Computed values

- amorphous InGaZnO4 of low density (5.24 g/cm³), O atom (neighbours Ga at 1.96 Å (which has 3 O), In at 2.15 Å (5 O), In at 2.29 Å (6 O), In at 2.33 Å (6 O); 3.37 Å from the defect) at an O vacancy holding one H (charge 0; as H on metal; the missing O was bonded to 2 Ga and 1 Zn; nearest metals Ga at 1.8 Å, Ga at 2.0 Å, Zn at 2.3 Å, In at 3.4 Å and In at 3.9 Å): HSE06 on r²SCAN geometries (remark: a learned potential made the glass; it may ionize in a larger cell; this form is never the stable one in HSE06) l = 0 component of the spin population in the atom's PAW augmentation sphere 0.010 electrons, l = 1 projected spin population in the atom's PAW augmentation sphere 0.059 electrons
- amorphous oxide with a metal composition of In:Ga:Zn = 4:2:3, O atom (neighbours Zn at 1.87 Å (which has 3 O), In at 2.08 Å (4 O), In at 2.17 Å (6 O); 2.66 Å from the defect) at an O vacancy (charge +1; the missing O was bonded to 2 In and 2 Zn; nearest metals In at 1.9 Å, Zn at 2.2 Å, In at 2.3 Å, Zn at 2.6 Å and In at 3.4 Å): LAK on r²SCAN geometries (remark: a learned potential made the glass; this form is never the stable one in HSE06) l = 0 component of the spin population in the atom's PAW augmentation sphere 0.005 electrons, l = 1 projected spin population in the atom's PAW augmentation sphere 0.062 electrons
- a-GaZnO (Ga:Zn = 5:1), Ga atom (neighbours O at 1.86, 1.91 and 1.91 Å; H at 1.95 Å; nearest metal Ga at 2.96 Å; 1.69 Å from the defect) with the most spin in its sphere at an O vacancy holding one H (charge 0; as H on metal; the missing O was bonded to 3 Ga; nearest metals Ga at 1.7 Å, Ga at 2.2 Å, Ga at 2.3 Å, Zn at 3.2 Å and Ga at 3.5 Å): LAK on r²SCAN geometries (remark: a learned potential made the glass; this form is never the stable one in HSE06) l = 0 component of the spin population in the atom's PAW augmentation sphere 0.140 electrons, l = 1 projected spin population in the atom's PAW augmentation sphere 0.095 electrons, d component of the site-projected spin magnetisation (PAW sphere) 0.002 electrons
- amorphous Ga2O3, Ga atom (neighbours O at 1.84, 1.87 and 1.89 Å; nearest metal Ga at 3.01 Å; 1.67 Å from the defect) with the most spin in its sphere at an O vacancy (charge +1; the missing O was bonded to 3 Ga; nearest metals Ga at 1.7 Å, Ga at 2.1 Å, Ga at 2.4 Å, Ga at 3.2 Å and Ga at 3.4 Å): HSE06 on r²SCAN geometries (remark: a learned potential made the glass; this form is never the stable one in HSE06) l = 0 component of the spin population in the atom's PAW augmentation sphere 0.191 electrons, l = 1 projected spin population in the atom's PAW augmentation sphere 0.129 electrons, d component of the site-projected spin magnetisation (PAW sphere) 0.001 electrons
- amorphous In-Ga-Zn oxide (In:Ga:Zn = 1:1:2), Zn atom (neighbours O at 1.87, 1.96 and 1.99 Å; nearest metal Zn at 2.73 Å; 4.22 Å from the defect) at an O vacancy holding one H (charge 0; as H on metal; the missing O was bonded to 1 Ga and 2 Zn; nearest metals Ga at 1.8 Å, Zn at 2.1 Å, Zn at 2.7 Å, Zn at 2.8 Å and Zn at 3.7 Å): HSE06 on r²SCAN geometries (remark: a learned potential made the glass; it may ionize in a larger cell; this form is never the stable one in HSE06) l = 0 component of the spin population in the atom's PAW augmentation sphere 0.030 electrons, l = 1 projected spin population in the atom's PAW augmentation sphere 0.031 electrons, d component of the site-projected spin magnetisation (PAW sphere) 0.013 electrons
- amorphous oxide with a metal composition of In:Ga:Zn = 1:2:1, O atom (neighbours Ga at 1.81 Å (which has 3 O), In at 2.09 Å (6 O), In at 2.09 Å (5 O); 2.91 Å from the defect) at an O vacancy (charge +1; the missing O was bonded to 1 In, 1 Ga and 1 Zn; nearest metals Ga at 1.9 Å, In at 2.1 Å, Zn at 2.1 Å, Zn at 3.4 Å and Ga at 3.5 Å): r2SCAN meta-GGA (remark: a learned potential made the glass; this form is never the stable one in HSE06) l = 0 component of the spin population in the atom's PAW augmentation sphere 0.003 electrons, l = 1 projected spin population in the atom's PAW augmentation sphere 0.036 electrons
- amorphous oxide with a metal composition of In:Ga:Zn = 1:3:2, Ga atom (neighbours O at 1.81, 1.84, 1.86 and 1.87 Å; nearest metal Ga at 3.11 Å; 4.71 Å from the defect) at an O vacancy holding one H (charge 0; as H on metal; the missing O was bonded to 2 Ga and 1 Zn; nearest metals Ga at 1.6 Å, Ga at 1.9 Å, Zn at 2.2 Å, Ga at 3.2 Å and Ga at 3.3 Å): HSE06 on r²SCAN geometries (remark: a learned potential made the glass; this form is never the stable one in HSE06) l = 0 component of the spin population in the atom's PAW augmentation sphere 0.002 electrons, l = 1 projected spin population in the atom's PAW augmentation sphere 0.003 electrons, d component of the site-projected spin magnetisation (PAW sphere) 0.001 electrons
- a-InGaO (In:Ga = 1:1), Ga atom (neighbours O at 1.83, 1.83, 1.84, 1.96 and 2.25 Å; nearest metal In at 2.95 Å; 3.95 Å from the defect) at interstitial H (charge 0; as H on metal; nearest metals In at 1.9 Å, Ga at 2.3 Å, In at 2.5 Å, Ga at 2.9 Å and In at 3.1 Å): r2SCAN meta-GGA (remark: a learned potential made the glass; the structure isn't a minimum in HSE06; this form is never the stable one in HSE06) l = 0 component of the spin population in the atom's PAW augmentation sphere -0.002 electrons, l = 1 projected spin population in the atom's PAW augmentation sphere 0.001 electrons, d component of the site-projected spin magnetisation (PAW sphere) 0.003 electrons
- a-GaZnO (Ga:Zn = 1:1), Zn atom (neighbours O at 1.93, 2.03 and 2.09 Å; nearest metal Zn at 2.76 Å; 1.88 Å from the defect) with the most spin in its sphere at an O vacancy (charge +1; the missing O was bonded to 4 Zn; nearest metals Zn at 1.9 Å, Zn at 1.9 Å, Zn at 2.1 Å, Zn at 2.8 Å and Ga at 3.3 Å): r2SCAN meta-GGA (remark: a learned potential made the glass; this form is never the stable one in HSE06) l = 0 component of the spin population in the atom's PAW augmentation sphere 0.070 electrons, l = 1 projected spin population in the atom's PAW augmentation sphere 0.050 electrons, d component of the site-projected spin magnetisation (PAW sphere) 0.008 electrons
- amorphous oxide with a metal composition of In:Ga:Zn = 5:1:6, Zn atom (neighbours O at 1.97, 2.00 and 2.07 Å; nearest metal Zn at 2.86 Å; 1.85 Å from the defect) at an O vacancy (charge +1; the missing O was bonded to 4 Zn; nearest metals Zn at 1.8 Å, Zn at 1.8 Å, Zn at 1.9 Å, Zn at 2.1 Å and Ga at 3.4 Å): r2SCAN meta-GGA (remark: a learned potential made the glass; it may ionize in a larger cell; this form is never the stable one in HSE06) l = 0 component of the spin population in the atom's PAW augmentation sphere 0.020 electrons, l = 1 projected spin population in the atom's PAW augmentation sphere 0.018 electrons, d component of the site-projected spin magnetisation (PAW sphere) 0.013 electrons
- a-GaZnO (Ga:Zn = 1:5), Zn atom (neighbours O at 1.95, 2.00 and 2.03 Å; nearest metal Zn at 2.76 Å; 1.91 Å from the defect) with the most spin in its sphere at an O vacancy (charge +1; the missing O was bonded to 4 Zn; nearest metals Zn at 1.8 Å, Zn at 1.9 Å, Zn at 2.4 Å, Zn at 3.0 Å and Zn at 3.1 Å): r2SCAN meta-GGA (remark: a learned potential made the glass; this form is never the stable one in HSE06) l = 0 component of the spin population in the atom's PAW augmentation sphere 0.070 electrons, l = 1 projected spin population in the atom's PAW augmentation sphere 0.057 electrons, d component of the site-projected spin magnetisation (PAW sphere) 0.002 electrons
- amorphous oxide with a metal composition of In:Ga:Zn = 4:1:1, In atom (neighbours O at 2.14, 2.14, 2.16, 2.22 and 2.25 Å; nearest metal In at 3.16 Å; 7.15 Å from the defect) at an O vacancy holding one H (charge 0; as H on metal; the missing O was bonded to 3 In and 1 Zn; nearest metals Zn at 1.6 Å, In at 2.1 Å, In at 2.2 Å, In at 3.6 Å and In at 3.6 Å): HSE06 on r²SCAN geometries (remark: a learned potential made the glass; this form is never the stable one in HSE06) l = 0 component of the spin population in the atom's PAW augmentation sphere 0.001 electrons, l = 1 projected spin population in the atom's PAW augmentation sphere 0.001 electrons, d component of the site-projected spin magnetisation (PAW sphere) 0.000 electrons
- amorphous In-Zn oxide (In:Zn = 1:2), In atom (neighbours O at 2.11, 2.14, 2.14, 2.17 and 2.27 Å; H at 2.18 Å; nearest metal Zn at 3.03 Å; 2.18 Å from the defect) at interstitial H (charge 0; as H on metal; nearest metals Zn at 1.7 Å, In at 2.2 Å, Zn at 2.3 Å, Zn at 2.7 Å and In at 3.2 Å): HSE06 on r²SCAN geometries (remark: a learned potential made the glass; the structure isn't a minimum in HSE06; this form is never the stable one in HSE06) l = 0 component of the spin population in the atom's PAW augmentation sphere -0.007 electrons, l = 1 projected spin population in the atom's PAW augmentation sphere -0.005 electrons, d component of the site-projected spin magnetisation (PAW sphere) 0.007 electrons
- a-InZnO (In:Zn = 1:1), O atom (neighbours Zn at 1.92 Å (which has 4 O), Zn at 1.97 Å (4 O), In at 2.09 Å (5 O), Zn at 2.19 Å (5 O); 2.55 Å from the defect) at interstitial H (charge 0; as H on metal; nearest metals Zn at 1.7 Å, Zn at 1.8 Å, In at 2.4 Å, Zn at 3.2 Å and In at 3.3 Å): r2SCAN meta-GGA (remark: a learned potential made the glass; the structure isn't a minimum in HSE06; this form is never the stable one in HSE06) l = 0 component of the spin population in the atom's PAW augmentation sphere 0.003 electrons, l = 1 projected spin population in the atom's PAW augmentation sphere 0.133 electrons
- amorphous oxide with a metal composition of In:Ga:Zn = 2:1:3, O atom (neighbours Zn at 2.06 Å (which has 4 O), In at 2.20 Å (5 O), In at 2.24 Å (5 O), In at 2.53 Å (6 O), In at 2.54 Å (6 O); 2.89 Å from the defect) at an O vacancy holding one H (charge 0; as H on metal; the missing O was bonded to 2 In, 1 Ga and 1 Zn; nearest metals In at 1.7 Å, In at 1.8 Å, Ga at 2.5 Å, Zn at 2.6 Å and Zn at 3.2 Å): LAK on r²SCAN geometries (remark: a learned potential made the glass; this form is never the stable one in HSE06) l = 0 component of the spin population in the atom's PAW augmentation sphere 0.004 electrons, l = 1 projected spin population in the atom's PAW augmentation sphere 0.053 electrons
- amorphous oxide with a metal composition of In:Ga:Zn = 1:4:1, O atom (neighbours Ga at 1.85 Å (which has 4 O), Zn at 1.93 Å (3 O), Ga at 2.01 Å (4 O); 2.54 Å from the defect) at an O vacancy holding one H (charge 0; as H on metal; the missing O was bonded to 2 Ga and 1 Zn; nearest metals Ga at 1.8 Å, Ga at 2.0 Å, Zn at 2.1 Å, Ga at 2.9 Å and Ga at 3.6 Å): r2SCAN meta-GGA (remark: a learned potential made the glass; it may ionize in a larger cell; this form is never the stable one in HSE06) l = 0 component of the spin population in the atom's PAW augmentation sphere 0.012 electrons, l = 1 projected spin population in the atom's PAW augmentation sphere 0.030 electrons
- amorphous oxide with a metal composition of In:Ga:Zn = 2:1:1, Ga atom (neighbours O at 1.84, 1.86, 1.87 and 1.89 Å; nearest metal In at 3.06 Å; 2.47 Å from the defect) at interstitial H (charge 0; as H on metal; nearest metals In at 1.9 Å, Ga at 2.5 Å, In at 3.0 Å, Zn at 3.2 Å and In at 3.3 Å): r2SCAN meta-GGA (remark: a learned potential made the glass; the structure isn't a minimum in HSE06; this form is never the stable one in HSE06) l = 0 component of the spin population in the atom's PAW augmentation sphere -0.002 electrons, l = 1 projected spin population in the atom's PAW augmentation sphere -0.003 electrons, d component of the site-projected spin magnetisation (PAW sphere) 0.000 electrons
- amorphous Ga-Zn oxide (Ga:Zn = 2:1), Zn atom (neighbours O at 1.91, 1.93, 2.02 and 2.04 Å; nearest metal Ga at 3.05 Å; 4.2 Å from the defect) at an O vacancy holding one H (charge 0; as H on metal; the missing O was bonded to 3 Ga; nearest metals Ga at 1.5 Å, Ga at 2.0 Å, Ga at 2.7 Å, Zn at 2.8 Å and Zn at 3.4 Å): LAK on r²SCAN geometries (remark: a learned potential made the glass; this form is never the stable one in HSE06) l = 0 component of the spin population in the atom's PAW augmentation sphere 0.004 electrons, l = 1 projected spin population in the atom's PAW augmentation sphere 0.002 electrons, d component of the site-projected spin magnetisation (PAW sphere) 0.002 electrons